Calculated properties

formula  system  functional  lowest Hirshfeld spin population on one CH group  highest Hirshfeld spin population on one CH group
gaseous phenol⁺  doublet, cation of: phenol  ωB97X-D3(BJ)  -0.02  0.34